At the LAK ΔSCF on r2SCAN geometries level, an O atom (neighbours Ga at 1.87 Å (which has 4 O), Ga at 1.94 Å (6 O), Ga at 1.94 Å (3 O); 2.71 Å from the defect) at interstitial H (charge -1; as H on metal; nearest metals Ga at 1.5 Å, Ga at 2.6 Å, Ga at 3.4 Å, Ga at 3.4 Å and Ga at 3.5 Å) in amorphous Ga2O3 (remark: not checked against measurements; a learned potential made the glass; usually not the lowest form at this charge; without the cell's charged background, about 0.2 eV higher per unit of positive charge) shows a ΔE_B(O 1s) with respect to the pristine-film O average of -0.10 eV.

At the DFT (LDA) level, perovskite SrZrO3 with 2 K for Sr and 1 O vacancy in 8 formula units (lowest arrangement found, stress-free, space group Pm, pseudocubic axes a ≤ b ≤ c) (remark: not checked against measurements; the cell is polar, so this may be a frozen ferroelectric's response; includes local shifts around the defects) shows an ionic dipole moment per unit volume from formal charges of 3.4 μC/cm2.

At the HSE06-D3(BJ)//r2SCAN+rVV10 level, the reaction Si-H* + BEt3 → Si-BEt2* + C2H6 (ligand exchange on a hydrogen-ended surface) on Si(100)-2×1 slab with the dangling bond of every dimer atom saturated by one H (1.18 nm² supercell) (remark: its k-points omit Γ, so the gap may be too wide) shows a calculated electronic gap of the thin slab model with its surface states prior to the reaction step of 2.12 eV, an E_HOMO − E_vac of the slab before the reaction step of -5.50 eV, a vacuum-aligned lowest empty level of the slab before the surface reaction of -3.38 eV, a calculated E_gap (thin slab, incl. surface states, TS) of 2.11 eV, a calculated thin-slab E_g including surface states after reaction and desorption of any gaseous byproduct of 2.12 eV and a vacuum-aligned highest occupied eigenvalue of the slab in the final state without any gas-phase product of -5.21 eV.

According to RPBE-D3//r2SCAN+rVV10, CoCp2 adsorbed on amorphous HfO2 with 6.7 F per nm² (0.84 intact molecules per nm²) (remark: not checked against measurements; one small patch, and a learned potential made the glass; the surface is metastable, as it has a lower form) has a ΔE_ads (negative means binding) of -0.99 eV.

According to r2SCAN ΔSCF on r2SCAN+rVV10 geometries, a Co atom (bonded to 4 C and Co) of intact adsorbed Co2(CO)8 on uncovered (111) face of CoSi2 with a terminal silicon–cobalt–silicon trilayer (at a coverage of 0.91/nm²) (remark: not checked against measurements; at best metastable, as a reacted form is lower; a charge-transfer final state, so the main line may lie higher; less sure for a transition metal in a compound) has a Co 2p3/2 binding energy shift with respect to Co bound to 5 C and another Co in gaseous Co2(CO)8 (adsorbate-free surface's work function added) of -1.59 eV and a Co 2p3/2 binding-energy shift due to final-state screening (relative to Co with bonds to 5 C and Co in Co2(CO)8 vapour, after adding the adsorbate-free surface's work function) of -2.09 eV.

At the HSE06 on r2SCAN geometries level, an H atom (of a hydroxyl; nearest O at 1.032 and 1.47 Å; its O has Ga at 1.90 Å (which has 4 O), Zn at 1.97 Å (4 O)) at interstitial H (charge +1; as a hydroxyl; nearest metals Ga at 2.3 Å, Zn at 2.3 Å, Ga at 2.7 Å, Ga at 3.0 Å and Ga at 3.6 Å) in amorphous gallium-zinc oxide (5:1 Ga:Zn) (remark: such values missed their lab check, which had only other elements; a learned potential made the glass) shows a ²H NMR quadrupolar coupling parameter C_Q of 0.130 MHz and an EFG asymmetry parameter η of 0.18.

According to harmonic transition-state theory on optB88-vdW//rev-vdW-DF2, the reaction Ni(acac)2* → Ni(CH3C(O)CHC(CH2)O)(acac)* + H* on Al-terminated Ni2Al3(10-11) (acac: acetylacetonate) (remark: the same calculation in rev-vdW-DF2 missed its lab check on barriers) has a log10 of the forward rate constant in s⁻¹ at 200 °C of 5.0, a log10 of the forward rate constant in s⁻¹ at 300 °C of 6.3, a log10 of the forward rate constant in s⁻¹ at 400 °C of 7.2, a log10 of the backward rate constant in site⁻¹ s⁻¹ at 300 °C and unit coverages of 4.5 and a log10 of the reaction probability per gas-surface collision at 300 °C of 0.0.

According to PBEsol on r2SCAN geometries, interstitial Si in amorphous Ta39Al14N47 (optimized from starting points in the largest free-volume pockets, avg. over sites) (remark: not checked against measurements; a learned potential made the glass) has a solution energy referenced to bulk Si of 1.36 eV.

According to HSE06 ΔSCF, an O atom (bonded to 1 H at 0.97 Å and 2 Hf at 2.13 to 2.18 Å; bonded to the added H; 4.4 Å into the amorphous HfO2 from the interface) at an O vacancy with added H (charge +3; 5.1 Å into the amorphous HfO2 from the interface) in a stack of amorphous InGaZn4O7 capped with amorphous HfO2 (remark: atoms' shifts narrowly missed their lab check; one small model of the interface; includes a wider rearrangement of the stack; atoms move off their sites; the passivant doesn't stay bonded at the defect; the defect has rebonded away from its first site) has an O 1s chemical shift relative to the same atom in the absence of the defect of 2.58 eV.

According to binary-encounter-Bethe (BEB) theory on Hartree-Fock orbitals with an ωB97M-V threshold, gaseous MoCl4(NMe2) (name: tetrachloro(dimethylamido)molybdenum) (remark: not checked against measurements) has a Maxwellian electron-impact ionization rate coefficient at T_e = 2 eV of 4.4e-16 m³/s and a Maxwellian electron-impact ionization rate coefficient at T_e = 3 eV of 4e-15 m³/s.

At the LAK on r2SCAN geometries level, an O atom (bonded to 1 In and 3 Ga; to 3 Ga without the defect; 3.43 Å from the defect) at interstitial H (charge +1; as a hydroxyl; nearest metals Zn at 2.5 Å, Ga at 2.6 Å, In at 2.6 Å, Ga at 2.8 Å and Ga at 2.8 Å) in amorphous In-Ga-Zn oxide (In:Ga:Zn = 1:4:1) (remark: such values missed their lab check; a learned potential made the glass; includes a lasting rearrangement of the glass) shows a NQCC C_Q for ¹⁷O of 3.20 MHz.

According to r2SCAN on HSE06 geometries, a potassium–carbon defect pair (K_i–C_O) in quartz (silica) (P3221) (charge 0, spin 1/2, about C1 symmetry, nucleus: O with 2 Si at 1.61 to 1.62 Å, 2.79 Å from the atom with the most spin) (remark: in a test radical the isotropic part was over 25% off the all-electron value) has an isotropic part of the ¹⁷O hyperfine tensor of -11.4 MHz and an anisotropic ¹⁷O hyperfine coupling constant b (A∥ = a + 2b) of -4.62 MHz.

According to TASK, an O vacancy with added H and F near the interface of amorphous Al2O3 on amorphous InGaZnO4 (5.1 Å into the amorphous Al2O3 from interface 1) (remark: one site in one model; a metastable level in HSE06; the same calculation in HSE06 missed its lab check) has a (+1/0) charge transition level above the a-InGaZnO4 VBM of 0.40 eV.

According to r2SCAN+rVV10, a Cl atom (bonded to Si) of intact adsorbed SiMe2Cl2 on clean NiSi(010) (Pnma setting, b the shortest axis) (at a coverage of 0.89/nm²) (remark: the thin slab distorts; the surface is metastable, as it has a lower form; at best metastable, as a reacted form is lower) has a d(Cl–Si) of 2.06 Å and a vertical position with respect to the top non-H surface atom prior to adsorption of 2.8 Å.

At the PBEsol on HSE06 geometries level, interstitial H (charge -1; 3.1 Å into the amorphous Al2O3 from the interface; nearest its centre are H at 0.0 Å, Al at 1.6 Å and O at 2.5 Å) in a stack of amorphous Al2O3 capped with amorphous ZrO2 (remark: atoms' shifts narrowly missed their lab check; one small model of the interface; includes a wider rearrangement of the stack) shows an initial-state O 1s binding energy shift due to the defect, for a single atom 2.7 Å from the defect centre of -0.04 eV, an initial-state Al 2p binding energy shift due to the defect, for a single atom 2.7 Å from the defect centre of 0.08 eV, an initial-state Al 2p binding energy shift due to the defect, for a single atom 2.9 Å from the defect centre of -0.17 eV, a mean defect-induced chemical shift of the aluminum 2p binding energy (initial state, 2 atoms at 3.0 Å from the defect centre) of -0.05 eV, an initial-state O 1s binding energy shift due to the defect, for a single atom 3.0 Å from the defect centre of -0.12 eV and an initial-state O 1s core-electron binding energy shift (ΔCEBE) induced by the defect on one atom lying 3.1 Å from its centre, the lower in value of 2 classes at that radius of -0.26 eV.

According to r2SCAN+rVV10, an N atom (bonded to 2 C and Zr) of intact adsorbed Zr(NEtMe)4 on adsorbate-free β-Si3N4(0001) (at a coverage of 0.67/nm²) (remark: the surface is metastable, as it has a lower form; partly dissociated, with a bond stretched by over 18%) has a shortest N–C bond of 1.45 Å, a length of the longest nitrogen–carbon bond of 1.46 Å, a d(N–Zr) of 2.13 Å and a vertical position with respect to the top non-H surface atom prior to adsorption of 3.2 Å.

At the DFT-r2SCAN level, a C vacancy near the SiO2 interface on both polar faces of 4H-SiC (model 3) (SiO2/4H-SiC(000-1) (C face) interface 2, site in the 4H-SiC 3.2 Å from the interface, 4 Si neighbours) (remark: one site in one model; a metastable level in HSE06; a nearby site is lower; a lower state of another sort isn't counted; the same calculation in HSE06 missed its lab check) shows a position of the +2/+1 charge transition level relative to the valence-band maximum of 4H-SiC of 0.88 eV.

At the DFT-r2SCAN level, Nb-doped rutile GeO2 (P42/mnm) with 4.17% of the Ge sites substituted (1.5×10²¹ cm⁻³) (periodically doped with neutral impurities, r2SCAN cell parameters from before doping, excluding SOC) (remark: not checked against measurements) shows a host-core-aligned shift of the valence band maximum (VBM) with doping of -0.021 eV, an unfolded weight at the valence band edge E_v of 99 %, a Nb character of the VBM of 0.1 %, a valence-band-edge spin splitting ΔE_v (minority − majority) of -0.001 eV, a host-core-aligned shift of the conduction band minimum (CBM) with doping of 0.210 eV and a retained spectral weight at the conduction band minimum (CBM) of 92 %.

At the r2SCAN with HSE06 band edges level, interstitial C in rhombohedral LaAlO3 (R-3c) (remark: a lower state may be missing) shows a highest stable defect charge state of 4 e and a lowest stable charge state of -2 e.

According to DFT (LDA), a ZrSSe (Se-Zr-S from the bottom) on PtSe2 bilayer midway between AbC AcB and AbC BaC stacking (stacking written from the bottom layer up, anion sites capitalized, lattice mismatch fully accommodated by strain) (remark: not checked against measurements; rough, as the gap is nearly or fully closed) has a relative energy ΔE (reference: AbC AcB stacking) of 6.57 meV per unit cell, a spacing of the atomic planes bounding the van der Waals gap of 2.965 Å and a potential step (top vacuum minus bottom vacuum) of 34.5 mV.

According to optB86b-vdW, bilayer ZnCl2 on PtS2 (CdI2-type, parallel, AbC AbC) (stacking written from the bottom layer up, anion sites capitalized, lattice mismatch fully accommodated by strain) (remark: not checked against measurements) has an energy of the valence band top measured from the vacuum level above of -6.279 eV and an E_CBM − E_vac (top side) of -4.531 eV.

According to PBEsol ΔSCF on r2SCAN+rVV10 geometries, a surface Co atom (bonded to 9 Co, and to Cl of the adsorbate; 0.1 Å above the adsorbate-free surface's top heavy atom; one of 6 alike) beside the adsorbed product of the step TiCl3* → TiCl2* + Cl* (earlier: TiCl4 dissociates at its bond to Cl) on clean (0001) surface of cobalt (at a coverage of 1.19/nm²) (remark: its lab check passed, but had no case like this; its calibration, in a metal, may not carry over; the product may have lower forms; about the mean of a spin-split line) has a Co 2p3/2 core-level binding energy relative to E_F (calibrated against one experimental peak) of 778.15 eV.

At the PBE0-D3(BJ)/SMD//B3LYP-D4 level, the H3O⁺-promoted hydrolysis of the Si–N bond of the Si3N4 model cluster Si(NH2)3-NH2 in water (extra explicit waters: 6, etchant: 1 M, mechanism: associative) (remark: this method missed its lab check; ωB97M-V's Si-N barriers are far below those from measured etch rates) shows an overall free-energy barrier ΔG‡ (25 °C, largest climb from the reactants or any earlier minimum, even an off-pathway one) of 40.1 kJ mol⁻¹ and a log10 of the pseudo-first-order Eyring rate constant per bond in s⁻¹ at 25 °C and 1 mol/L etchant of 5.8.

At the harmonic transition-state theory on rev-vdW-DF2 level, the reaction MoOCl4* + H* → MoOCl3* + HCl* on Mo/Si-terminated tetragonal MoSi2(110) (remark: this method missed its lab check on barriers) shows a common logarithm of the rate constant of the forward reaction in s⁻¹ per site, at 200 °C and unit coverages of 0.0, a common logarithm of the rate constant of the forward reaction in s⁻¹ per site, at 300 °C and unit coverages of 2.3, a common logarithm of the rate constant of the forward reaction in s⁻¹ per site, at 400 °C and unit coverages of 4.0 and a log10 of the backward rate constant in site⁻¹ s⁻¹ at 300 °C and unit coverages of 5.9.